Calculated properties

With DFT (LDA), we obtain for a 2D sheet of SnSTe in No. 156 (5 layers) (remark: doubtful) an electron work function of 5.72 eV.